Computed values

crystal & system & theory & remark & result \\
\hline
Mo(110) contact on BeP$_2$(11$\bar{1}$) & - & r2SCAN+rVV10 with HSE06 band edges & this method failed a lab check: a barrier's change between two metals on one substrate & electron barrier 0.77 eV; hole barrier 0.78 eV \\
Nb$_3$Ga/In$_2$AsP(001) Schottky contact & - & r2SCAN with HSE06 band edges & this method failed its lab check & electron barrier 0.01 eV; hole barrier 0.74 eV \\
Zr3In on diamond(111) & - & r2SCAN with HSE06 band edges & this method failed its lab check & electron barrier 4.08 eV; hole barrier 1.21 eV \\
Zn(0001) contact on Ag$_2$O(110) & - & r2SCAN+rVV10 with HSE06 band edges & this method failed a lab check: a barrier's change between two metals on one substrate & electron barrier 0.24 eV; hole barrier 0.79 eV \\
ZrZn$_2$/3C-SiC(100) Schottky contact & - & r2SCAN with HSE06 band edges & this method failed its lab check & electron barrier 0.59 eV; hole barrier 1.63 eV \\
I4/mcm Ta5Ge3(110) on P42/nmc HfO2(100) & - & r2SCAN+rVV10 with HSE06 band edges & this method failed a lab check: a barrier's change between two metals on one substrate & electron barrier 2.02 eV; hole barrier 4.28 eV \\
Ti3Ga on AlGaSb2(001) & - & r2SCAN with HSE06 band edges & this method failed its lab check & electron barrier 0.60 eV; hole barrier 0.25 eV \\
TiAl(101) contact on cubic ZrO$_2$(111) & - & r2SCAN+rVV10 with HSE06 band edges & this method failed a lab check: a barrier's change between two metals on one substrate & electron barrier 0.76 eV; hole barrier 4.24 eV \\
CuZn(110)/rock salt-structured KBr(001) interface & - & r2SCAN+rVV10 with HSE06 band edges & - & electron barrier 2.88 eV \\
LaS on SiGe(110) & - & r2SCAN with HSE06 band edges & this method failed its lab check & electron barrier 0.93 eV; hole barrier 0.10 eV \\
In(001)/monolayer HfS$_2$ & - & r2SCAN+rVV10 with HSE06 band edges & this method failed a lab check: a barrier's change between two contacts, against spectra & electron barrier 0.273 eV; hole barrier 1.78 eV \\
ZrGa$_2$/ZnO(0001) Schottky contact & - & r2SCAN with HSE06 band edges & this method failed its lab check & electron barrier -0.97 eV; hole barrier 3.47 eV \\
Ti$_2$AlN(0001) contact on hexagonal CdS(10$\bar{1}$0) & - & r2SCAN+rVV10 with HSE06 band edges & this method failed a lab check: a barrier's change between two metals on one substrate & electron barrier 0.22 eV; hole barrier 1.97 eV \\
CuAl/GaN(000$\bar{1}$) Schottky contact & - & r2SCAN with HSE06 band edges & this method failed its lab check & electron barrier 1.07 eV; hole barrier 2.09 eV \\
CuPd(110)/K2NiF4-structured Sr$_2$TiO$_4$(001) interface & - & r2SCAN+rVV10 with HSE06 band edges & - & electron barrier 1.39 eV \\
Fm-3m TiC(100) on P63/m Ba4Ta2O9(0001) & - & r2SCAN+rVV10 with HSE06 band edges & this method failed a lab check: a barrier's change between two metals on one substrate & electron barrier 4.76 eV; hole barrier 0.84 eV \\
Nb(110)/rock salt-structured KCl(001) interface & - & r2SCAN+rVV10 with HSE06 band edges & - & electron barrier 1.88 eV \\
monolayer WS2 on Rh(111) & - & r2SCAN+rVV10 with HSE06 band edges & this method failed a lab check: a barrier's change between two contacts, against spectra & electron barrier 0.949 eV; hole barrier 1.118 eV \\
MoIr/ZnO(000$\bar{1}$) Schottky contact & - & r2SCAN with HSE06 band edges & this method failed its lab check & electron barrier 0.28 eV; hole barrier 2.22 eV \\
Ga substituting for Si at the TiN(001)/Si(001) interface & 1.35·10¹⁴ at./cm² & r²SCAN & an idealized interface; this method failed its lab check & electron barrier 0.66 eV; hole barrier 0.12 eV \\
MnPt(110) contact on cubic BN(110) & - & r2SCAN+rVV10 with HSE06 band edges & this method failed a lab check: a barrier's change between two metals on one substrate & electron barrier 3.23 eV; hole barrier 2.56 eV \\
As-for-Ge/Si substitution at the NiSi$_{0.5}$Ge$_{0.5}$(010)/Si$_{0.5}$Ge$_{0.5}$(001) heterointerface & 1.62·10¹⁴ at./cm² & r²SCAN & a nearly equal site gives another shift; an idealized interface; this method failed its lab check & electron barrier 0.40 eV; hole barrier 0.20 eV \\
Zr$_2$Si/Si(110) Schottky contact, with interfacial Zn & - & r2SCAN with HSE06 band edges & this method failed its lab check & electron barrier 0.37 eV; hole barrier 0.75 eV \\
Ni(111) on LiTaO3(10−10) (lithium niobate structure) & - & r2SCAN+rVV10 with HSE06 band edges & - & electron barrier 1.57 eV \\